| formula | space group | case | method | remark | result |
|---|---|---|---|---|---|
| CsCl-type RhAl(110) with 15.9 O atoms/nm², randomly deposited and annealed | - | 2-sample average, 100 Å² lateral cell | r2SCAN | not checked against measurements; a wider cell would probably scatter more | k∥-conserving fraction of electron reflection 0.67; electron band-switching probability on reflection 0.20 |
| a-InGaZnO (In:Ga:Zn = 2:3:1) | - | O atom (bonded to 2 In and 1 Ga at 1.86 to 2.12 Å), non-defective cell, melt-quench realization 2 | HSE06 on r2SCAN geometries | such values missed their lab check; a learned potential made the glass | electric quadrupole coupling constant C_Q of the O-17 nucleus 5.46 MHz |
| Ru(0001) surface with a monolayer of hydrogen adsorbed at fcc hollow sites | - | Si atom (in C6H19N2Si, which has no bond to the surface; bonded to 2 N and 2 C) of reacted SiMe2(NMe2)2 (turned into C6H19N2Si (with H from the slab, with no bond to the surface)), θ = 0.99 nm⁻² | r2SCAN ΔSCF on r2SCAN+rVV10 geometries | its lab check passed, but had no case like this; other products may be lower; the hole is probably overscreened in this small cell; a charge-transfer final state, so the main line may lie higher | E_B(Si 2p3/2) (E_F = 0, calibrated to one experimental line) 103.06 eV |
| gas-phase Si2H6 activation by Ru(CH2CHCHCH2)(CO)2 through oxidative addition to yield Ru(CH2CHCHCH2)(SiH3)2(CO)2 | - | - | PW6B95-D3(BJ)//ωB97X-D3(BJ) | the same calculation in ωB97M-V missed its lab check on transition metals' reaction enthalpies; the bond is only partly broken in the product | enthalpy of reaction at 298 K -135.1 kJ mol⁻¹ |
| rhodium | Fm-3m, cubic | S at a vacancy trap site, S adjacent to 8 Rh | r2SCAN | rough, from a coarse k-mesh | relaxation volume 1.8 Å^3 |
| gaseous NiCp(allyl) | - | name: (allyl)(cyclopentadienyl)nickel | binary-encounter-Bethe (BEB) theory on Hartree-Fock orbitals with an ωB97M-V threshold | not checked against measurements; its ionization threshold is unsure; Hartree-Fock's electronic state may differ from DFT's | total electron-impact ionization cross section at 8 eV 0.260 Å²; total electron-impact ionization cross section at 10 eV 1.00 Å²; total electron-impact ionization cross section at 12 eV 1.99 Å²; total electron-impact ionization cross section at 15 eV 3.63 Å²; total electron-impact ionization cross section at 20 eV 7.20 Å²; total electron-impact ionization cross section at 30 eV 12.9 Å² |
| surface dissociation of adsorbed O2 to 2 adsorbed O atoms on the silicon-terminated (10-12) facet of NbSi2 | - | - | harmonic transition-state theory on optB88-vdW//rev-vdW-DF2 | the same calculation in rev-vdW-DF2 missed its lab check on barriers; it probably has a faster way to split; no saddle, as the path falls straight to the products | log10 of the rate constant of the forward reaction in s⁻¹ at 200 °C 13.0; log10 of the rate constant of the forward reaction in s⁻¹ at 300 °C 13.1; log10 of the rate constant of the forward reaction in s⁻¹ at 400 °C 13.1; log10 of the reactive sticking coefficient at 300 °C 0.0 |
| diamond cubic silicon | - | nearest-neighbor Fe(i)–H(i) pair, charge +2, spin 3/2, about Cs symmetry, nucleus: H with 2 Si at 1.59 to 1.60 Å, part of the defect, 3.39 Å from the atom with the most spin | DD-PBE0 on HSE06 geometries | - | ¹H Fermi contact coupling -0.01 MHz; electron–nuclear dipolar coupling A_dip of ¹H (A∥ = A_iso + 2A_dip) 1.50 MHz; net unpaired spin inside the atomic Voronoi polyhedron 0.004 electrons |
| a-InGaZnO4 (cooling rate 270 K/ps) | - | Zn atom (neighbours O at 1.97, 1.99, 2.08, 2.11 and 2.27 Å; H at 1.83 Å; nearest metal Zn at 3.12 Å; 1.83 Å from the defect) at interstitial H (charge 0; as H on metal; nearest metals Zn at 1.8 Å, Ga at 2.0 Å, Zn at 2.7 Å, In at 3.1 Å and Ga at 3.1 Å) | HSE06 on r2SCAN geometries | a learned potential made the glass; the structure isn't a minimum in HSE06; this form is never the stable one in HSE06 | s-orbital spin population in the atom's PAW sphere -0.010 electrons; atomic p spin population (PAW sphere) 0.004 electrons; d-orbital spin population in the atom's PAW sphere 0.051 electrons |
| amorphous SiO2 with 4.1 OH per nm² | - | C atom (in C2H5S; bonded to 3 H and C) of the adsorbed product of the step OH* + EtSH → SEt* + H2O, coverage 0.69 per nm² | r2SCAN ΔSCF on r2SCAN+rVV10 geometries | not checked against measurements; one small patch, and a learned potential made the glass; the surface is metastable, as it has a lower form; the product may have lower forms | binding-energy shift of the C 1s photoelectron peak relative to C attached to 3 H and one C in gaseous ethanethiol -0.50 eV; initial-state part of the C 1s shift (relative to C bonded to 3 H and C in gaseous EtSH) 0.29 eV; final-state (screening) part of the C 1s shift (relative to C bonded to 3 H and C in gaseous EtSH) -0.79 eV |
| ZrN | Fm-3m | in shear on (111) along [11-2], other stresses relaxed | r2SCAN | past the first instability in r2SCAN | bond distance r_Zr–N (bond with the largest elongation, shear strain 49%) 2.744 Å; bond distance r_Zr–N (bond with the largest elongation, shear strain 52.5%) 2.796 Å |
| TiN(111), with a full layer of O in the places of the next N, and H on one O in three | - | Hf(NO3)4 adsorbed, 0.93 nm² cell | optB88-vdW//r2SCAN+rVV10 | not checked against measurements; includes a rearrangement of the surface | adsorption energy for molecular (undissociated) adsorption, negative if favourable -1.99 eV |